Formula, Theory, Remark, Result
tungsten in hexagonal close-packed cobalt at 400 K, DFT (r2SCAN), -, GB segregation free energy -0.083 eV; lowest site segregation energy ΔE_seg -0.182 eV; change in crystal volume due to one solute atom 4.614 Å³
HfO₂(100) (polar orthorhombic hafnia structure) with a Hf(0001) overlayer, r²SCAN+rVV10, this method failed a lab check: a work of adhesion's change between two substrates, reversible work per unit area to separate the interface into two free surfaces 2.50 J/m²; work of adhesion (capped at twice the metal surface energy) 2.50 J/m²; contact angle (CA) 81 degrees
hexagonal BeO(0001)A/orthorhombic GdScO₃(110), r²SCAN+rVV10, -, work per unit area to separate the interface into two free surfaces 2.02 J/m²; shortest film–substrate distance 1.61 Å; interface dipole potential 1.31 eV
monoclinic Pd₅B₂(100)/cubic CoSi₂(111), r²SCAN+rVV10, -, work per unit area to separate the interface into two free surfaces 3.21 J/m²; shortest film–substrate distance 2.25 Å; Φ(Pd₅B₂) − Φ(CoSi₂) -0.40 eV